First-principles data

| Formula | Space group | System | Theory | Remark | Density of states within about 0.2 eV of the Fermi energy [states/eV per atom] |
|---|---|---|---|---|---|
| orthorhombic As2Nb3P2Ta | Pmm2, #25 | -2.4% biaxial strain in the (001) plane | DFT (r2SCAN) | doubtful | 0.121 |